Computed values

At the DFT (PBEsol) level, a (010)-oriented film of CuPdSr3 (slab thickness of about 8 Å, indexed in the ordered cell, Sr atoms nearest the surface replaced with Ba) shows an average nearest-neighbor distance ⟨d_NN⟩ of 2.830 angstrom, a vertical height h between the lowest and highest atoms of 6.920 angstrom and a substituent–host nearest-neighbor distance in the film of 2.940 angstrom.
According to DFT (r2SCAN), the (100) surface of SrTiIr (space group P4/nmm) (8.6 Å film) has an average nearest-neighbor distance ⟨d_NN⟩ of 2.677 angstrom, a geometric slab thickness excluding atomic radii of 6.335 angstrom and a smallest interatomic separation of 2.388 angstrom.
At the DFT (r2SCAN) level, NbTi3C2N2 (11-20) (space group R3m) (6.1 Å thick layer) shows an average nearest-neighbor distance ⟨d_NN⟩ of 2.012 angstrom, a geometric slab thickness excluding atomic radii of 4.707 angstrom and a smallest interatomic separation of 1.949 angstrom.
At the hybrid DFT (HSE06) level, dimagnesium tricarbide (1 0 0) (space group C2/m) (4.7 Å thick layer) shows an average nearest-neighbor distance ⟨d_NN⟩ of 1.675 angstrom, a geometric slab thickness excluding atomic radii of 4.395 angstrom and a smallest interatomic separation of 1.322 angstrom.
According to hybrid DFT (HSE06), the (101) surface of K2OsO2Cl4 (space group I4/mmm) (5.4 Å film) has an average nearest-neighbor distance ⟨d_NN⟩ of 2.273 angstrom, a geometric slab thickness excluding atomic radii of 2.945 angstrom and a smallest interatomic separation of 1.721 angstrom.
According to DFT (PBEsol), a (100) film of ScFeSi (about 10 Å thick (on the ordered crystal's own axes), with Ni for the outermost Fe) has an average nearest-neighbor distance ⟨d_NN⟩ of 2.409 angstrom, a vertical height h between the lowest and highest atoms of 7.702 angstrom and a substituent–host nearest-neighbor distance in the film of 2.273 angstrom.
At the DFT (r2SCAN) level, Pt4CoFe3 (1 1 0) (space group P4/mmm) (9.5 Å thick layer) shows an average nearest-neighbor distance ⟨d_NN⟩ of 2.637 angstrom, a geometric slab thickness excluding atomic radii of 7.663 angstrom and a smallest interatomic separation of 2.604 angstrom.
At the DFT (r2SCAN) level, NiCaSi2 (0 0 1) (space group Cmcm) (5.8 Å thick layer) shows an average nearest-neighbor distance ⟨d_NN⟩ of 2.508 angstrom, a geometric slab thickness excluding atomic radii of 4.142 angstrom and a smallest interatomic separation of 2.267 angstrom.
At the hybrid DFT (HSE06) level, bismuth orthoniobate (0 1 0) (space group C2/c) (11.2 Å thick layer) shows an average nearest-neighbor distance ⟨d_NN⟩ of 1.929 angstrom, a geometric slab thickness excluding atomic radii of 10.38 angstrom and a smallest interatomic separation of 1.779 angstrom.
According to hybrid DFT (HSE06), PbSr4S5 (1 1 0) (space group I4/m) (20.0 Å thick layer) has an average nearest-neighbor distance ⟨d_NN⟩ of 2.923 angstrom, a geometric slab thickness excluding atomic radii of 18.87 angstrom and a smallest interatomic separation of 2.811 angstrom.
According to DFT (PBEsol), FeHfGe (1 0 0) (space group I4/mmm) (3.7 Å thick layer) has an average nearest-neighbor distance ⟨d_NN⟩ of 2.486 angstrom, a geometric slab thickness excluding atomic radii of 2.466 angstrom and a smallest interatomic separation of 2.404 angstrom.
At the hybrid DFT (HSE06) level, Ga2InP3 (1 0 0) (space group C2/m) (17.9 Å thick layer) shows an average nearest-neighbor distance ⟨d_NN⟩ of 2.334 angstrom, a geometric slab thickness excluding atomic radii of 16.95 angstrom and a smallest interatomic separation of 2.193 angstrom.